According to HSE06 on r2SCAN+rVV10 geometries, the antipolar Pbca phase of Hf0.5Zr0.5O2 with 6.25% Ge substitution on the cation sublattice (lattice-matched to the polar phase's (111) plane under -1% biaxial strain, own minimum-energy orientation, cation disorder from a single Hf15Zr15Ge2O64 SQS) (remark: not checked against measurements) has a ΔE relative to the polar Pca2_1 film of 11.4 meV per formula unit.